HISS predicts that the Ca_Al–V_Al center in AlN (net magnetization 1 μB (q = +1), 0 μB (q = 0)) (remark: the same atoms are lower as another defect; such values missed their lab check) has a vertical emission energy if radiative (electron capture at charge +1) of 3.79 eV, a vertical photoionization energy (electron release from charge 0) of 5.62 eV, a vertical emission energy if radiative (hole capture at charge 0) of 1.00 eV and a vertical photoionization energy (hole release from charge +1) of 2.83 eV.
TASK gives a missing O atom near the interface of noncrystalline Al2O3 with the β-Ga2O3(-201) surface (a-Al2O3 side of interface 1, d = 5.0 Å) (remark: one site in one model; shallow levels aren't counted; a lower structure may be missing) a stable charge across the gap of β-Ga2O3 of 2 e.
HSE06 ΔSCF on r2SCAN geometries predicts that the Ti_Hf–H_i center in ZrHfO4 [Pc] (polar orthorhombic phase, Hf and Zr in alternate (001) planes, charge +1, atom: Ti with 7 O at 1.97 to 2.23 Å and 1 H at 2.34 Å, part of the defect) (remark: such values missed their lab check, which had only other elements) has a core-level Ti 2p binding-energy shift (relative to Ti on Hf's site at charge 0) of 0.37 eV.
r2SCAN+rVV10 predicts that the band of the Si-N stretch of NH2 bonded to Hf and Si (2 modes per cell) at the reacting site after the step N-HfCl(NH2)2* + NH3 → N-Hf(NH2)3* + HCl (earlier: HfCl4 binds at N-H and loses Cl as HCl, then NH3 replaces the grafted group's Cl with NH2, releasing HCl (twice)) on β-Si3N4(0001) with 6.0 NH2 and 6.0 NH per nm² (1.5 nm² cell) (remark: the product may have lower forms) has a mean length of the stretching bonds of 1.766 Å and a Cartesian force constant between the bond's two atoms (along the bond) of 15.8 eV/Å².
HSE06 ΔSCF predicts that an In atom (bonded to 5 O at 2.00 to 2.23 Å; 2.8 Å from the defect's centre; 1.6 Å into the amorphous InGa3Zn2O8 from the interface) at an O vacancy with added 2 H (charge +4; 0.4 Å into the amorphous Al2O3 from the interface) in a stack of a-Al2O3/a-InGa3Zn2O8 stack (remark: atoms' shifts narrowly missed their lab check; one small model of the interface; includes a wider rearrangement of the stack; an unsure alignment; the passivant doesn't stay bonded at the defect) has a core-level In 3d binding-energy shift (relative to the mean line inside the amorphous InGa3Zn2O8 without the defect) of 1.14 eV.
RPBE + transition-state theory with a kT/h prefactor predicts that missing O atom near the interface of amorphous ZrO2 with amorphous Al2O3 (5.2 Å into the amorphous Al2O3 from interface 1, total charge 0, reaction: the O vacancy + H2 → 2 H on its cations) (remark: one path at one site in one model; not checked against measurements) has a log10 of the zero-point-corrected forward rate per second (at 125 °C) of 6.0, a log10 of the zero-point-corrected forward rate per second (at 400 °C) of 9.1, a log10 of the zero-point-corrected reverse rate per second (at 125 °C) of -8.4 and a log10 of the zero-point-corrected reverse rate per second (at 400 °C) of 0.6.
LAK on r2SCAN geometries predicts that an O atom (bonded to 1 In and 2 Ga; 3.35 Å from the defect) at an O vacancy holding one H (charge -1; as H on metal; the missing O was bonded to 1 In, 1 Ga and 1 Zn; nearest metals Zn at 1.9 Å, Ga at 1.9 Å, In at 2.2 Å, Ga at 3.2 Å and In at 3.7 Å) in amorphous 3:2:1 indium-gallium-zinc oxide (remark: such values missed their lab check; a learned potential made the glass; metals trap two of the electrons, and in HSE06 such forms are almost never as stable as charge +1) has a quadrupole coupling C_Q of ¹⁷O of 4.87 MHz.
optB86b-vdW predicts that a bilayer of GaSe-type GaInS2 (S-Ga-In-S from the bottom) on PtSe2 sliding from AbC AccA to AbC BaaB stacking (stacking listed bottom to top, anions in uppercase, layers strained to a common in-plane lattice constant) (remark: not checked against measurements; sensitive to the choice of valence shells) has an interlayer binding energy (in AbC BaaB stacking) of 20.35 meV/Å², a sliding barrier (out of AbC BaaB stacking) of 20.59 meV per unit cell, a sliding barrier per area (out of AbC BaaB stacking) of 1.721 meV/Å², a sliding barrier (out of AbC AccA stacking) of 18.66 meV per unit cell and a peak interlayer shear stress (out of AbC BaaB stacking) of 392 MPa.
optB88-vdW on rev-vdW-DF2 geometries predicts that an ordered monolayer of the amine C6H7N (R-NH2 → RNH2*, R = phenyl) on Ta-terminated (0001) face of θ-TaN (packing density 4.48 molecules/nm², 2 per supercell) (remark: not checked against measurements; the uncoated surface has a lower, rebuilt form; a ring has leant over, and binds through its carbons) has a reaction energy per molecule (from the uncoated surface and the gas, negative if favourable) of -2.14 eV.
binary-encounter-Bethe (BEB) theory on G0W0 levels//ωB97X-D3(BJ) gives gaseous Te(NH2)(NEtMe) (name: amido(ethylmethylamido)tellurium) (remark: not checked against measurements) a total electron-impact ionization cross section at 8 eV of 0.0235 Å², a total electron-impact ionization cross section at 10 eV of 0.931 Å², a total electron-impact ionization cross section at 12 eV of 2.15 Å², a total electron-impact ionization cross section at 15 eV of 4.47 Å², a total electron-impact ionization cross section at 20 eV of 8.84 Å² and a total electron-impact ionization cross section at 30 eV of 14.9 Å².
optB88-vdW//rev-vdW-DF2 gives the reaction O2* → 2 O* on Ru(10-15) precovered with 2.4 Me-amd per nm² (1.69 nm² cell, Me-amd: N,N'-dimethylacetamidinate) (remark: not checked against measurements; an adsorbed state may be short-lived; it may split as it lands) a reaction energy (each species adsorbed separately) of -3.55 eV.
r2SCAN on HSE06 geometries gives the Al_La–N_O center in A-type La2O3 (defect charge +2, S = 1/2, O position (4 × La, d_avg = 2.39 Å), ~C1 point symmetry) a net spin on all the Al atoms of 0.00 electrons, a net spin on all the La atoms of 0.01 electrons, a net spin on all the N atoms of 0.67 electrons and a net spin on all the O atoms of 0.32 electrons.
RPBE at r2SCAN's lattice predicts that the Be_Ga–Fe_Ga center in beta-Ga2O3 [C2/m] (charge state 0, on 6-fold and 4-fold coordinated Ga sites, C1 symmetry) has a mean distance from Be to 3 O neighbours (for the defect's Be) of 1.618 Å.
HSE06 on r2SCAN geometries gives an In atom (neighbours O at 2.07, 2.15, 2.21 and 2.34 Å; nearest metal In at 3.02 Å; 2.2 Å from the defect) with the most spin in its sphere at an O vacancy holding one H (charge 0; as H on metal; the missing O was bonded to 1 In and 3 Zn; nearest metals Zn at 2.0 Å, Zn at 2.0 Å, In at 2.2 Å, Zn at 2.8 Å and In at 3.0 Å) in amorphous 3:1:1 indium-gallium-zinc oxide (remark: a learned potential made the glass; it may ionize in a larger cell; this form is never the stable one in HSE06) a net s spin on the atom (in its PAW sphere) of 0.083 electrons, a net p spin on the atom (in its PAW sphere) of 0.046 electrons and a net d spin on the atom (in its PAW sphere) of 0.007 electrons.
optB86b-vdW on r2SCAN geometries predicts that Mn_i diffusion in Pd2Si [P-62m] (remark: not checked against measurements) has a migration barrier (within the (001) plane) of 2.98 eV, a upper bound on the migration barrier (in all three dimensions) of 3.18 eV and a solution energy at the highest saddle (against bulk Mn) of 3.85 eV.
r2SCAN ΔSCF on r2SCAN+rVV10 geometries gives a C atom (in C2H8N, which has no bond to the surface; bonded to 3 H and N; one of 2 alike) of reacted HNMe2 (turned into C2H8N (with H from the slab, with no bond to the surface)) on hydroxylated anatase TiO2(001), with 4.7 terminal OH per nm² (coverage 0.78 per nm²) (remark: the real surface's full reconstruction is left out; other products may be lower) a core-level C 1s binding energy (from the vacuum level of the adsorbate-free surface, calibrated to one measured line) of 292.46 eV.
RPBE predicts that Ta diffusion along the Σ3 (112)[1-10] symmetric tilt grain boundary in bcc Mo (remark: the same calculation in r2SCAN missed its lab check) has an energy of the substitutional Ta above the most stable state of Ta there of 0.00 eV and an energy of the pair of substitutional Ta and a vacancy on Mo sites above the most stable state of Ta there of 2.42 eV.
r2SCAN ΔSCF on r2SCAN+rVV10 geometries gives a Cl atom (in Cl3Nb; bonded to Nb; accepting an H bond from O; Cl-Nb 2.37 Å) of the adsorbed product of the step O-H* + O-NbCl4* → (O)2NbCl3* + HCl (earlier: NbCl5 binds at O-H and loses Cl as HCl) on amorphous SiO2 with 4.1 OH groups/nm² (at a coverage of 0.69/nm²) (remark: its lab check passed, but had no case like this; one small patch, and a learned potential made the glass; the surface is metastable, as it has a lower form; the product may have lower forms) a core-level Cl 2p3/2 binding energy (from the vacuum level of the adsorbate-free surface, calibrated to one measured line) of 204.71 eV.
DFT-r2SCAN predicts that Ti substituting for Mo at the tetragonal MoSi2(110)/Ta-terminated WC-type TaN(0001) coincidence interface (A = 0.71 nm² per solute, coincidence lattice of 4:9 surface meshes, azimuthal rotation 0.1°, TaN strained by 2.8% and 2.5%) (remark: not checked against measurements; an idealized interface, with no sites tried inside the TaN; the host has moments that may be an artifact; the conductor would break within itself first) has a free-surface segregation energy from a substitutional site in bulk MoSi2 (negative if bound) (solute on the TaN fracture surface) of 0.74 eV.
r2SCAN+rVV10 + harmonic transition-state theory on rescaled r2SCAN geometries and vibrations gives S_i diffusion in Al3Ni2 [P-3m1] (kick-out configuration with S in place of Ni at the energy minimum, transport in the fastest direction, lying within the (001) plane) (remark: not checked against measurements; the lowest interstitial has a host atom off its site, which may take a high barrier to reach; in the undisturbed crystal it would dissolve less, bind to vacancies more strongly and perhaps move faster; one saddle of the network is mostly a move of host atoms, with an assumed prefactor; reaching this path from the most stable site may cost more) a log10 of the diffusivity in m²/s (100 °C) of -17.0, a log10 of the diffusivity in m²/s (400 °C) of -12.4, a log10 of the diffusivity in m²/s (800 °C) of -10.4, an activation energy of diffusion (Arrhenius slope at 400 °C) of 0.75 eV and a log10 of the diffusion prefactor D0 in m²/s (400 °C) of -6.8.
r2SCAN molecular dynamics gives the C recoil in SiC [P6_3mc] (4H polytype, PKA on one of the inequivalent sites with 4 Si nearest neighbors, 192-atom supercell at 0 K, recoil along [0.45 0.55 -1 0.12], 26° from the direction to a bonded neighbor, impact parameter 0.8 Å with the C atom 3.0 Å ahead, single trajectory at a PKA energy of 51.4 eV) (remark: may depend on what counts as a vacant site) a number of vacant C sites left of 1 and a number of vacant Si sites left of 0.00.
r2SCAN ΔSCF on r2SCAN+rVV10 geometries gives a surface Hf atom (bonded to 6 O, and to O of the adsorbate; 1.4 Å below the adsorbate-free surface's top heavy atom; one of 2 alike) beside reacted EtCOOH (split into C3H5O2 (on Hf) and H (on O)) on bare monoclinic HfO2(-111) (coverage 0.76 per nm²) (remark: its lab check passed, but had no case like this; its calibration, in a metal, may not carry over; other products may be lower; less sure for a transition metal in a compound) a core-level Hf 4f7/2 binding energy (from the vacuum level of the adsorbate-free surface, calibrated to one measured line) of 21.56 eV.
transition-state theory with Eckart tunneling on PW6B95-D3(BJ)//ωB97X-D3(BJ) gives the gas-phase abstraction reaction of Ta(CH3O)5 with CH3 to give Ta(CH3O)4(HCHO) and CH4 (remark: not checked against measurements) a log10 of the rate constant in cm³ molecule⁻¹ s⁻¹ (100 °C, high-pressure limit) of -17.1, a log10 of the rate constant in cm³ molecule⁻¹ s⁻¹ (200 °C, high-pressure limit) of -16.5, a log10 of the rate constant in cm³ molecule⁻¹ s⁻¹ (300 °C, high-pressure limit) of -16.0 and a log10 of the rate constant in cm³ molecule⁻¹ s⁻¹ (400 °C, high-pressure limit) of -15.6.
rev-vdW-DF2 gives an ordered monolayer of the sulfonic acid C18H38O3S (R-SO3H → RSO3* + H*, R = octadecyl, H* on a surface anion) on clean (1-102) facet of α-phase Al2O3 (packing density 2.74 molecules/nm², 2 per supercell) (remark: this kind of calculation missed its lab check; such changes were mostly too negative) a change in work function on coating (the step in the vacuum level, with no band bending) of -0.83 eV.
RPBE//r2SCAN+rVV10 gives the removal of one surface atom as SiBr4(g) on pristine p(2×2)-reconstructed Si0.5Ge0.5(100) slab with tilted dimers after Br adsorption at 8.2 per nm² (1.23 nm² surface cell) (remark: not checked against measurements; a rebuilt layer, which a real surface needn't reach; an upper bound; one random arrangement of the alloy) a removal energy (at the easiest site found, with any ligands taken from the surface) of 1.22 eV.
DFT-r2SCAN gives the Ta_Al defect in Al3InAs4 [P-43m] (ordered phase of the alloy) (remark: the spin is unsure) a unpaired electrons (charge +2) of 0.0, a unpaired electrons (charge +1) of 1, a unpaired electrons (charge 0) of 2, a local moment on the Ta atom (charge +1, in its PAW sphere) of 0.69 μB and a local moment on the Ta atom (charge 0, in its PAW sphere) of 1.22 μB.
DFT-HSE06 gives the Nb_Ga defect in GaAs (energetically preferred configuration in each charge state) a relaxation volume (charge +1, Fermi level at the valence band top) of 9.0 Å³, a relaxation volume (charge +1, Fermi level at the conduction band bottom) of 27.7 Å³, a slope of the formation energy with tensile biaxial strain in the (001) plane (charge +1, Fermi level at the valence band top, minimum over orientations) of -56 meV/%, a slope of the formation energy with tensile biaxial strain in the (001) plane (charge +1, Fermi level at the valence band top, maximum over orientations) of -27 meV/%, a slope of the formation energy with tensile strain under uniaxial stress along [110] (charge +1, Fermi level at the valence band top, minimum over orientations) of -28 meV/% and a slope of the formation energy with tensile strain under uniaxial stress along [110] (charge +1, Fermi level at the valence band top, maximum over orientations) of -13 meV/%.
r2SCAN+rVV10 predicts that the reaction Si-H + HCl → Si-Cl + H2 of one molecule with one Si-H bond in amorphous Si46N32C26H28 (SiCN:H, [H] = 21 at.%) (at one 1.49 Å bond picked as typical, with the attacked Si bonded to 1 H, 1 N and 2 C, and the leaving H to 1 Si, in the product) (remark: the glass is a bond-switching model; other bonds change too) has a Bader charge of the attacked Si of 2.82 e and a Bader charge of the molecule's Cl of -0.78 e.
r2SCAN+rVV10 predicts that the reaction Al* + 3 F* + 2 SiCl4(g) → Al vacancy + AlFCl2(g) + 2 SiFCl3(g) at a top Al atom (originally bonded to 6 F) on 6-fold site of α-AlF3(01-12) (1.92 nm² surface cell) (remark: this method missed its lab check on which materials etch) has an overall reaction energy per atom removed of 5.11 eV.
RPBE predicts that C_i at the C54-TiSi2(001)/TiN(111) CSL interface (N-terminated TiN) (one solute per 1.38 nm² of interface, 7:19 surface-cell match, rotation angle 4.2°, TiN under -3.1% and -3.6% in-plane strain, a shortest, c longest) (remark: the same calculation in r2SCAN missed its lab check; an idealized interface, with no sites tried inside the TiN; may depend strongly on the coverage; the host has moments that may be an artifact; the conductor would break within itself first; the fracture surfaces are metastable) has a Rice-Wang change in the work of separation per solute atom (negative if embrittling) (solute on the TiSi2 fracture surface) of -0.69 eV.
rev-vdW-DF2 predicts that the step Ti(CH2)(CH3)* → Ti(CH3)* + CH2* on the (131) surface of C54-TiSi2 (a < b < c) with Si/Ti termination (remark: this method missed its lab check; the saddle has no imaginary mode on a rigid slab) has an activation barrier from the adsorbed reactant of 0.57 eV.
r2SCAN on HSE06 geometries predicts that the N_O–N_O center in rutile SnO2 [P4_2/mnm] (charge +1, spin 1/2, about C1 symmetry, nucleus: Sn with 5 O at 2.05 to 2.07 Å and 1 N at 2.23 Å, 3.24 Å from the atom with the most spin) (remark: this charge is never the stable one; the isotropic part lacks core polarization) has an isotropic ¹¹⁹Sn hyperfine coupling a of -787 MHz and an axial ¹¹⁹Sn hyperfine coupling b (A∥ = a + 2b) of -37.1 MHz.